DFT results

crystal	symmetry	case	functional	remark	result
vacancy-compensated Be-doped HfO₂ (monoclinic, P21/c) with 3.12% Be on cation sites and 1.56% vacancies on O sites	-	in-plane lattice fixed to the polar phase's (001) plane at +2% biaxial strain, most stable orientation of this phase, one Hf₃₁BeO₆₃ special quasirandom structure	r2SCAN+rVV10	-	density 9.877 g/cm^3; effective frequency of the polar phonons 346 cm^-1
CsCl-type RuAl bicrystal with Ru-for-Al substitution at its Σ5 (310)[001] symmetric tilt boundary	-	solute coverage 3.55 atoms/nm²	r2SCAN + Landauer transport	this method missed its lab check on pure metals' clean boundaries; may not be converged	solute-induced increase in specific grain boundary resistance 0.15 fΩ m²; specific resistance 2.55 fΩ m²; average electron reflection coefficient 76.9 %; area-normalized Landauer conductance 0.3017 ×10¹⁵ S/m²
symmetric tilt boundary on the (20-25) plane of hcp ruthenium, rotation axis [1-210]	-	-	r2SCAN + Landauer transport	this method missed its lab check; may not be converged	specific resistance 0.455 fΩ m²; average electron reflection coefficient 44.4 %; area-normalized Landauer conductance 0.9752 ×10¹⁵ S/m²
hexagonal Co	No. 194	one nitrogen atom captured by a single vacancy, FM, N coordinated by 5 Co	r2SCAN on rescaled RPBE geometries	not checked against measurements; this functional tends to overestimate metals' moments	interstitial N–vacancy binding energy without zero-point correction (positive = attractive) 0.50 eV; N–vacancy binding energy (relative to interstitial N, positive for attraction, including RPBE zero-point energy) 0.51 eV
ZB InP	-	In-vacancy-assisted migration of In-site Ga, path: the lowest for long-range travel, charge -3	PBEsol	the same calculation in r2SCAN missed its lab check	lowest eigenvalue of the saddle-point elastic dipole tensor relative to the orientation-averaged ground state (positive for lattice expansion) -3.3 eV; intermediate principal value of the saddle-point elastic dipole tensor relative to the orientation-averaged ground state (positive = expansive) -1.1 eV; maximum eigenvalue of the elastic dipole difference P_saddle − ⟨P_gs⟩, with ⟨ ⟩ the average over orientations (positive = expansive) 4.5 eV
GaN(0001) (0.75 ML OH + 0.25 ML H₂O, occupying all Ga top sites)	-	etch step *Ga + *OH + HCl(g) → *Ga-Cl + H2O(g) (HCl turning OH into H2O), simulation cell with a 1.05 nm² cross-section parallel to the surface	r2SCAN+rVV10	not checked against measurements; other bonds change too; the polar slab has an unscreened field; the surface is metastable, as it has a lower form	energy of reaction between the separated reactants and the separated products -0.25 eV; reaction energy from the separated reactants to the adsorbed products, before desorption -0.78 eV
germanium dangling bond back-bonded to three germanium atoms near the interface of Al₂O₃ with Ge(001)	-	bottom interface Ge(001)/Al₂O₃, no. 2, 0.5 Å on the Ge side	HSE06	one site in one model; this method failed its lab check on Si and SiC	energy level above the valence band of germanium for a vertical change of charge state from 0 to -1 0.45 eV; E_rel (q: 0 → -1, after the vertical transition) 0.38 eV; offset ΔQ of the potential energy minima in the configuration coordinate diagram, 0/-1 4.6 amu^½ Å
atomic O adsorbed on graphite(0001)	-	coverage 0.77 per nm²	rev-vdW-DF2//r2SCAN+rVV10	not checked against measurements	adsorption energy, defined as E(adsorbate/surface) − E(surface) − E(free adsorbate) -2.09 eV; adsorption energy per half O₂ molecule consumed, free O₂ as reference 0.99 eV
a free-standing (010) film of 6 cation layers cut from monoclinic (P21/c) Hf0.5Zr0.5O2	-	Hf and Zr in alternate planes, at -3% biaxial strain, bare	HSE06 on r2SCAN+rVV10 geometries	not checked against measurements; the k-mesh can miss a band edge	electron affinity χ referenced to the bulk CBM on the side with the higher vacuum level 3.62 eV; bulk-based EA of the surface with the lower E_vac 3.58 eV
amorphous InGaZnO4 of low density (5.53 g/cm³)	-	In atom (with a share of the trapped electrons; neighbours O at 2.17, 2.22, 2.23 and 2.27 Å; nearest metal Ga at 2.73 Å; 1.53 Å from the defect) at an O vacancy (charge 0; the missing O was bonded to 2 In and 1 Ga; nearest metals In at 1.5 Å, Ga at 1.7 Å, In at 2.5 Å, Zn at 3.2 Å and In at 3.5 Å)	r2SCAN ΔSCF	not checked against measurements; a learned potential made the glass	In 3d core-level binding energy shift relative to the In average in the defect-free film -0.19 eV
gas-phase dissociation GeH(OMe) → GeH + OCH3	-	-	r2SCAN-D4//ωB97X-D3(BJ)	not checked against measurements	bond dissociation energy at 0 K 3.62 eV
CH₃ on Si-terminated t-MoSi₂(112)	-	1.24 nm² of surface per periodic cell	rev-vdW-DF2	-	Φ at 0.8 adsorbates per nm² 4.44 eV; mean atoms-in-molecules (Bader) net charge per adsorbate at 0.8 per square nanometre -0.63 e; Φ at 3.2 adsorbates per nm² 4.24 eV; mean atoms-in-molecules (Bader) net charge per adsorbate at 3.2 per square nanometre -0.64 e; Φ at 4.8 adsorbates per nm² 4.20 eV; mean atoms-in-molecules (Bader) net charge per adsorbate at 4.8 per square nanometre -0.65 e